Calculated properties

KSnAs in P6_3mc | r2SCAN+rVV10 | hole eff. mass (ab plane): 1.8 m_0 | effective mass of holes in the c direction: 0.16 m_0
Cs2Na2ZnAs2 in R-3m | r2SCAN+rVV10 | hole eff. mass (ab plane): 2.7 m_0 | effective mass of holes in the c direction: 1.6 m_0
C16H10BrNO4 in P-1 | r2SCAN+rVV10 | mh* (11° from a): 11 m_0 | hole effective mass at 12 degrees from the direction perpendicular to the ab plane: 22 m_0
Cs6H5F in C2/m | r2SCAN+rVV10 | hole effective mass at 3 degrees from the direction perpendicular to the ab plane: 1.0 m_0 | mh* (3° from a): 1.1 m_0 | effective mass of holes in the b direction: 1.9 m_0